H-covered diamond(001)-2×1, neutral S atom on C's site, 1.01 nm² slab cell by rev-vdW-DF2//r2SCAN+rVV10 (remark: r2SCAN+rVV10 missed its lab check; a carrier lies partly on the slab's underside; its electronic state is in doubt) => segregation energy from the ninth atomic layer to the top atomic layer (negative if favourable) -7.24 eV, segregation energy from the ninth atomic layer to the third atomic layer (between the dimer rows) (negative if favourable) -2.19 eV, segregation energy from the ninth atomic layer to the fourth atomic layer (between the dimer rows) (negative if favourable) -1.39 eV, segregation energy from the ninth atomic layer to the fourth atomic layer (under a dimer row) (negative if favourable) -0.06 eV, segregation energy from the ninth atomic layer to the sixth atomic layer (negative if favourable) -0.21 eV, segregation energy from the ninth atomic layer to the top atomic layer, with that site's H gone to the gas as ½ H2 (negative if favourable) -7.40 eV
otherwise clean GaAs(111)A-2x2, reaction PH3(g) + CH3* → PH2* + CH4(g) (exchange with a surface group; the molecule's H atom bonds to the surface group's C atom, and the rest of the molecule stays on the surface) at a surface Ga atom, As-H at a neighbouring site, 1.66 nm² periodic surface cell by HSE06-D3(BJ)//r2SCAN+rVV10 (remark: not checked against measurements) => adsorption energy before reaction (negative if bound) -0.76 eV, reaction energy (from the separated reactants to the separated products) -0.84 eV, reaction energy (from the separated reactants to the adsorbed products, before desorption) -1.04 eV, desorption energy of the gaseous product 0.21 eV
Zn on Hf's site near the interface of amorphous HfO2 on amorphous InGaZn4O7, 2.5 Å into the amorphous HfO2 from interface 1, at a site bonded to 7 O, Fermi level at the VBM of amorphous InGaZn4O7, against hcp Zn and hcp Hf by HISS (remark: one site in one model; a hybrid's energy for a metal is a doubtful reference; not checked against measurements) => formation energy (charge +1) 7.96 eV, formation energy (charge 0) 9.75 eV, formation energy (charge -1) 12.06 eV, formation energy (charge -2) 14.23 eV
β-Ga2O3 (C2/m, No. 12), lithium–vacancy defect pair (Li_{Ga}–V_{O}), with the Ga site 6-coordinated by O (⟨d⟩ = 2.00 Å) and the O site 3-coordinated by Ga (⟨d⟩ = 1.87 Å), net spin moment 1 μ_B at q = -1, 0 μ_B at q = -2, q = -1 metastable by HISS (remark: one charge is never the lowest (negative U); the host also self-traps holes; such barriers missed their lab check, and real ones can be far lower) => classical capture barrier from the configuration-coordinate curves (hole capture at charge -2) 0.88 eV, Marcus capture barrier (hole capture at charge -2) 0.49 eV
a Si dangling bond (backed by two C and one N) with B in place of the Si near the interface of nitrided SiO2 on 4H-SiC(11-20), 0.7 Å into the 4H-SiC from interface 2 by hybrid DFT (HSE06) (remark: one site in one model; shallow levels aren't counted) => stable charge across the gap of 4H-SiC 0.00 e
monolayer WSe2, one impact of a neutral 35 eV Ar atom, 0 K slab, normal-incidence trajectory whose line lies 0.51 Å from Se at the top and 1.48 Å from W 1.7 Å under the top by DFT (r2SCAN) (remark: not checked against measurements; a longer run might end differently; one trajectory, not a mean) => lasting energy change (of the relaxed slab and whatever left it, at rest, over the untouched slab and the free projectile) 5.33 eV
amorphous multicomponent oxide with In, Ga and Zn cations in a mole ratio of 1:3:2, Zn atom (bonded to 4 O; 2.81 Å from the defect) at an O vacancy (charge 0; the missing O was bonded to 2 Ga and 1 Zn; nearest metals Ga at 1.7 Å, Ga at 1.7 Å, Zn at 2.8 Å, Ga at 3.2 Å and Ga at 3.3 Å) by HSE06 on r2SCAN geometries (remark: such values missed their lab check; a learned potential made the glass) => quadrupole coupling C_Q of ⁶⁷Zn 36.1 MHz
N-doped tetragonal (P42/nmc) HfO2 with N on 3.12% of anion sites and charge-compensating O vacancies on 1.56% of O sites, coherent with the polar phase's (001) plane at -2% biaxial strain, in its own energetically preferred orientation, Hf32O61N2 simulation cell by DFT (LDA) (remark: the same calculation in r2SCAN+rVV10 missed its lab check; the tetragonal cell is distorted, and is tetragonal only on average) => energy relative to the polar Pca21 film 38.5 meV per formula unit
amorphous In-Zn oxide (In:Zn = 1:1), O atom (neighbours Zn at 1.98 Å (which has 4 O), Zn at 2.10 Å (4 O), In at 2.20 Å (6 O), In at 2.31 Å (5 O)), defect-free, quenched sample 5, 1 eV broadening, energy scale calibrated to ZnO's measured peak by r2SCAN with a full core hole (remark: such values missed their lab check; a learned potential made the glass) => onset of the O K-edge absorption (where the cross-section reaches 0.25 Mb) 531.67 eV, centroid of the O K-edge absorption (over 528 to 548 eV) 538.17 eV, peak energy of the O K-edge absorption (1st of 3 peaks) 533.4 eV, peak energy of the O K-edge absorption (2nd of 3 peaks) 538.4 eV, peak energy of the O K-edge absorption (3rd of 3 peaks) 544.2 eV
cleavage of the Si-N bond in Si(NH2)3-N(SiH3)2 (Si3N4 cluster model) by aqueous HF in the presence of H3PO4, 3 more H2O in the explicit shell, preassociated etchant at 1 mol/L, a further (second) alternative to the lowest route, associative by ωB97M-V/C-PCM//B3LYP-D4 (remark: this method missed its lab check; rough, as a constrained structure stands in for a saddle; ωB97M-V's Si-N barriers are far below those from measured etch rates) => Gibbs energy barrier at 25 °C (largest rise from the reactants or any minimum reached first) 124.1 kJ/mol
amorphous multicomponent oxide with In, Ga and Zn cations in a mole ratio of 1:1:2, Zn atom (bonded to 4 O; 2.71 Å from the defect) at interstitial H (charge -1; as a hydroxyl; nearest metals Zn at 2.4 Å, Zn at 2.5 Å, Zn at 2.6 Å, Zn at 2.7 Å and In at 2.8 Å) by LAK on r2SCAN geometries (remark: such values missed their lab check; a learned potential made the glass; it may ionize in a larger cell; metals trap two of the electrons, and in HSE06 such forms are almost never as stable as charge +1) => quadrupole coupling C_Q of ⁶⁷Zn 7.1 MHz
AlAs (F-43m) with Ge on 3.12% of the As sites (6.8×10²⁰ cm⁻³), periodic array of neutral dopants, at the undoped r2SCAN lattice, no spin-orbit coupling by DFT (r2SCAN) (remark: not checked against measurements) => dopant scattering potential for holes (rms matrix element times cell volume, between states 0.55 Å⁻¹ apart and 0.17 eV from the band edge) 110 eV Å³
SiO2 on Si3N4, Si atom (bonded to 4 N at 1.66 to 1.85 Å; 2.8 Å from the defect's centre; 4.5 Å into the amorphous Si3N4 from the other interface) at a Si dangling bond (backed by three N) with Sb in place of the Si (charge +1; spin moment 1 μB; 6.7 Å into the amorphous Si3N4 from the interface) in a stack by PBEsol ΔSCF on HSE06 geometries (remark: atoms' shifts narrowly missed their lab check; one small model of the interface; the mean of any spin-split line; the frozen core made Si's shifts 12% too large in test molecules) => core-level Si 2p binding-energy shift (relative to the mean line inside the amorphous Si3N4 without the defect) 0.22 eV
bare α-Al2O3(0001), reaction SiCl3* → SiCl2* + Cl* (further dissociation; following Si2Cl6 → SiCl3* + SiCl3*; the grafted Si is bonded to one O of the surface; SiCl3 = trichlorosilyl), 1.37 nm² cell by r2SCAN+rVV10 (remark: the initial surface has a lower form) => zero-point correction to the reaction energy 0.01 eV
CCCHCHO on Ir(100) by rev-vdW-DF2 => net Bader charge on the adsorbate -0.87 e, work function change on adsorption (one adsorbate per 1.19 nm²) -0.37 eV, highest harmonic wavenumber of the adsorbate 3037 cm-1
gas-phase dissociation Nb(SiMe3)Cl4 → NbCl4 + SiMe3 by ωB97M-V//ωB97X-D3(BJ) (remark: not checked against measurements) => bond dissociation energy at 0 K 1.62 eV
Na_i near the a-HfO2/a-In3GaZn2O8 interface, 0.5 Å into the amorphous In3GaZn2O8 from interface 2, bonded to 5 O + 1 Zn at charge +1 by DFT (r2SCAN) (remark: one site in one model; shallow levels aren't counted; includes a wider rearrangement of the stack) => stable charge across the gap of amorphous In3GaZn2O8 1 e
CTa (Fm-3m, No. 225), beryllium diffusing by the vacancy mechanism, Ta sublattice, paired with V_Ta, rich limits at the elemental references or the onset of spontaneous vacancy formation, other compounds not considered by RPBE on r2SCAN geometries (remark: the same calculation in r2SCAN missed its lab check; the lowest pair isn't fully relaxed; diffusion in real samples may be far faster) => activation energy of diffusion with equilibrium vacancies (Ta-rich) 6.53 eV, activation energy of diffusion with equilibrium vacancies (C-rich) 6.12 eV
gaseous Cu(nacnac)(SMe2), name: (dimethyl sulfide)(N,N'-dimethyl-2,4-pentanediiminato)copper by B2GP-PLYP-D3(BJ)//ωB97X-D3(BJ) (remark: not checked against measurements; the ion is at best metastable) => anion vertical detachment energy (the anion is in loosely held pieces) 0.25 eV
rupture of the Si–N linkage of Si(OH)3–NHSi(NH2)3 (a molecular model of silicon nitride) by HF and H3O⁺ acting together in water, 3 additional explicit water molecules, 1 M preassociated etchant, alternative associative pathway, not the lowest path found by LC-ωPBE-D3(BJ)/SMD//B3LYP-D4 (remark: this method missed its lab check; ωB97M-V's Si-N barriers are far below those from measured etch rates) => Gibbs energy barrier at 25 °C (largest rise from the reactants or any minimum reached first) 52.7 kJ/mol
the reaction Si2H6* → SiH3SiH2* + H* on Si-terminated PtSi(011) (axes b < a < c) precovered with 5.1 F per nm², 1.58 nm² cell by rev-vdW-DF2 (remark: this method missed its lab check on clean surfaces' barriers; it binds differently on the clean surface) => energy of the transition state less that on the clean surface, both relative to the gas 0.05 eV
gaseous Si(allyl)Cl3, name: (allyl)trichlorosilane by binary-encounter-Bethe (BEB) theory on G0W0 levels//ωB97X-D3(BJ) (remark: not checked against measurements) => total electron-impact ionization cross section at 10 eV 0.00224 Å², total electron-impact ionization cross section at 12 eV 0.305 Å², total electron-impact ionization cross section at 15 eV 2.48 Å², total electron-impact ionization cross section at 20 eV 7.37 Å², total electron-impact ionization cross section at 30 eV 14.2 Å², total electron-impact ionization cross section at 50 eV 19.6 Å²
reaction [Rh(H2O)6]³⁺ + C2H2N3⁻ ⇌ [Rh(C2H3N3)(OH)(H2O)4]²⁺ + H2O in aqueous solution, ligand, in any protonation state: 1,2,4-triazole by LC-ωPBE-D3(BJ)/SMD//B3LYP-D4 with no outer waters (remark: the same calculation in ωB97M-V/SMD missed its lab check; the method's mean absolute error on like measurements is 10.4 log units) => log10 of the binding constant at 25 °C 30.2
gas-phase dissociative electron attachment e⁻ + Sc(NEtMe)2(OH) → Sc(NEtMe)(OH)⁻ (rearranged) + NEtMe by B2GP-PLYP-D3(BJ)//ωB97X-D3(BJ) (remark: not checked against measurements) => thermochemical threshold energy at 0 K 3.16 eV
reaction MoCp(CO)2(NO)* → MoCp(CO)(NO)* + CO* on Mo(321) precovered with 10.8 NH per nm², simulation cell of 1.67 nm² in the surface plane by r2SCAN+rVV10//rev-vdW-DF2 (remark: the same calculation in rev-vdW-DF2 missed its lab check on clean surfaces' barriers; the saddle has no imaginary mode on a rigid slab; an earlier saddle may be higher; the top lies below the separated reactants or products) => energy of the transition state relative to the gas-phase reactant -2.40 eV
α-In2Se3-type monolayer of Al2S2Se (S-Al-Se-Al-S from the bottom), in a form with sixfold metals and the middle anion off-centre, on the polar form's lattice by DFT (LDA) (remark: not checked against measurements) => energy relative to the polar form -79.58 meV per 5-atom cell
single interstitial Mn atom in a-HfO2, q = +2, E_F = E_g/2 above the VBM, average of the lowest-energy sites of all cells by DFT (r2SCAN) (remark: not checked against measurements; a learned potential made the glass; the glass settled further in some cells) => solution energy (against bulk Mn) -0.84 eV, solution energy (against a free Mn atom) -4.06 eV
AlCl3(a) → AlCl2(a) + Cl(a) on Al-terminated RuAl(100) predosed to a coverage of 13.0 F atoms/nm², simulation cell of 1.07 nm² in the surface plane by optB88-vdW//rev-vdW-DF2 (remark: the same calculation in rev-vdW-DF2 missed its lab check on clean surfaces' barriers; the barrier may be too high, as the path starts above the reactants' lowest state; the saddle has no imaginary mode on a rigid slab; the surface itself rearranges; the layer rearranges into a higher form than its reference, and a lower one may exist; any barrier to entering the layer is left out) => energy of the transition state relative to the gas-phase reactant -1.24 eV
zinc-blende GaP (F-43m), N on P's site next to a vacancy of P, charge +1, C1 symmetry by RPBE at r2SCAN's lattice => bond length N-Ga (the shortest at the defect, 64-site cell, one k-point) 1.966 Å
aqueous conversion of [Sn(SO4)2(H2O)2]²⁻ (seesaw, singlet, ligand bound by 2 sulfuryl O) to [Sn(SO4)2(H2O)3]²⁻ (square pyramidal, singlet, ligand bound by 2 sulfuryl O), balanced by liquid water; ligand, in any protonation state: sulfate by ωB97M-V/SMD//B3LYP-D4 with 12 explicit outer waters and a learned potential's vibrations (remark: not checked against measurements; unsure by about 10 kJ/mol) => standard Gibbs energy change at 25 °C 6.0 kJ/mol
amorphous ternary oxide containing indium and zinc in a mole ratio of 2 to 1, O atom (bonded to 1 In and 3 Zn at 2.00 to 2.18 Å), pristine structure from quench run 8 by DFT (r2SCAN) (remark: such values missed their lab check; a learned potential made the glass) => quadrupole coupling C_Q of ¹⁷O 2.47 MHz, field-gradient asymmetry η 0.33
HCOOH on the hydroxylated (111) surface of cubic bixbyite In2O3, 3.4 bridging OH nm⁻², molecular adsorption, coverage 0.56 nm⁻² by r2SCAN+rVV10 (remark: at best metastable, as a reacted form is lower in r2SCAN+rVV10) => deformation energy of the surface 1.40 eV, deformation energy of the adsorbate 1.97 eV, interaction energy of the deformed adsorbate and surface -4.61 eV, nonlocal dispersion term of the adsorption energy -0.29 eV, zero-point energy change on adsorption 0.09 eV, highest harmonic wavenumber of the adsorbate 3134 cm-1